First-principles data

Experiment gives NaHSO4 (P-1) a formation enthalpy of -1125.5 kJ/mol (298 K). When NaHSO4 (P21/c) is calculated with r2SCAN+rVV10, the formation energy is -1.65 eV/atom.
When As2NaO8Pa (I-4m2) is calculated with r2SCAN, the formation energy is -2.20 eV/atom.
We ran r2SCAN+rVV10 on Nb4O15Rb5V (Pma2) and found that its formation energy is -2.71 eV/atom.
We ran r2SCAN+rVV10 on Br7Cr3Se (P3m1) and found that its formation energy is -1.03 eV/atom.
We ran r2SCAN on FeNiPd2 (I4/mmm) and found that its formation energy is -0.09 eV/atom.
When ordered Cs0.5Na0.25Li0.25F (Amm2) is calculated with r2SCAN0, the formation energy is -2.94 eV/atom.
When CuEuFSe (P4/nmm) is calculated with r2SCAN, the formation energy is -2.20 eV/atom.
We ran r2SCAN on rock-salt cerium monophosphide and found that its formation energy is -1.77 eV/atom.
When Al2Pt5Si (Pbam) is calculated with PBE, the formation energy is -0.78 eV/atom.
We ran vdW-DF-cx on Pb2ZrTiO6 (R3m) and found that its formation energy is -2.51 eV/atom.
When europium titanium oxide (I4/mcm) is calculated with HSE06, the formation energy is -3.25 eV/atom.
In experiments on PbS (Fm-3m), the formation enthalpy is -100.4 kJ/mol, or -0.5203 eV/atom (298 K). We ran HSEsol on B1 lead sulphide and found that its formation energy is -0.56 eV/atom.